Simulation summary

Formula & Space group & Case & expt. & Theory & Remark & Result \\
\hline
La$_{3}$YPt$_{8}$ & Cm & - & - & DFT (r2SCAN) & - & lattice constant a 9.530 Å; lattice constant b 5.501 Å; lattice constant c 9.527 Å \\
La$_{3}$IrIn$_{3}$Sn$_{2}$ & P-62m & substitutional Y on the La site (Y$_\text{La}$), 16.7% Y & - & DFT (r2SCAN) & - & lattice constant a 7.747 Å; lattice constant c 4.577 Å; mean distance from the doped site to its 11 nearest neighbours 3.390 Å; change in volume per atom -1.652 % \\
LaRh$_{2}$GaGe & I4mm & substitutional In on the Ga site (In$_\text{Ga}$), 1 in 5 & - & DFT (r2SCAN) & - & lattice constant a 4.264 Å; lattice constant c 10.52 Å; mean distance from the doped site to its 5 nearest neighbours 2.652 Å; change in volume per atom 1.775 % \\
Y$_{3}$CuZn$_{2}$ & P4/mmm & - & - & DFT (r2SCAN) & doubtful: the k-mesh, or the interpolation on it, may be too coarse & lattice constant a 3.526 Å; lattice constant c 10.62 Å \\
YAP (YAlO$_{3}$) & - & substitutional P on the O site (P$_\text{O}$) (4-fold site), 4.17% P & - & DFT (r2SCAN) & - & lattice constant a 5.345 Å; lattice constant b 7.610 Å; lattice constant c 5.228 Å; mean distance from the doped site to its 2 nearest neighbours 2.215 Å; change in volume per atom 4.458 % \\
InGa$_{2}$NAs$_{2}$ & Imm2 & - & - & DFT (r2SCAN) & - & lattice constant a 3.807 Å; lattice constant b 3.894 Å; lattice constant c 16.19 Å \\
Y3Au2Al7 & R-3m & Li substituting for Au, 16.7% Li & - & DFT (r2SCAN) & - & lattice constant a 5.530 Å; lattice constant c 26.09 Å; mean distance from the doped site to its 6 nearest neighbours 2.693 Å; change in volume per atom -0.195 % \\
CdSnSb2 & I-42d & - & - & DFT (r2SCAN) & - & lattice constant a 6.570 Å; lattice constant c 12.97 Å; density 5.633 g/cm³; mean distance to the nearest neighbour 2.830 Å; shortest distance between two atoms 2.828 Å \\
Cd$_{3}$Hg$_{2}$STe$_{4}$ & R3m & - & - & DFT (r2SCAN) & - & lattice constant a 4.550 Å; lattice constant c 55.67 Å \\
beta-cristobalite SiO2 & I-42d & - & a = 5.07, c = 7.17 Å (β-cristobalite) & DFT (PBEsol) & - & lattice constant a 4.984 Å; lattice constant c 7.336 Å \\
Hf2WAl3 & R-3m & Si substituting for Al, 1 in 12 & - & DFT (r2SCAN) & - & lattice constant a 5.246 Å; lattice constant c 13.06 Å; mean distance from the doped site to its 6 nearest neighbours 2.609 Å; change in volume per atom -0.879 % \\
YLuO$_{3}$ & R-3 & substitutional Sr on the Y site (Sr$_\text{Y}$), 1 in 6 & - & DFT (r2SCAN) & - & lattice constant a 5.725 Å; lattice constant c 15.09 Å; mean distance from the doped site to its 6 nearest neighbours 2.510 Å; change in volume per atom 1.517 % \\
ordered Ga$_{0.2}$Al$_{0.8}$As & I-4m2 & - & - & hybrid DFT (HSE06) & - & lattice constant a 4.021 Å; lattice constant c 28.37 Å; density 3.997 g/cm³; mean distance to the nearest neighbour 2.460 Å; shortest distance between two atoms 2.458 Å \\
Ta5Fe & C2/m & - & - & DFT (r2SCAN) & - & lattice constant a 10.26 Å; lattice constant b 3.252 Å; lattice constant c 6.404 Å; density 15.79 g/cm³; mean distance to the nearest neighbour 2.741 Å; β of the conventional cell 108.8 ° \\
K$_{2}$CdAsH & P2$_{1}$/m & substitutional In on the Cd site (In$_\text{Cd}$), 1 in 8 & - & DFT (r2SCAN) & - & lattice constant a 7.297 Å; lattice constant b 4.618 Å; lattice constant c 8.027 Å; mean distance from the doped site to its nearest neighbour 2.009 Å; change in volume per atom 1.105 % \\
Mg2Ir5CuB2 & P4/mbm & - & - & DFT (r2SCAN) & - & lattice constant a 9.345 Å; lattice constant c 2.914 Å \\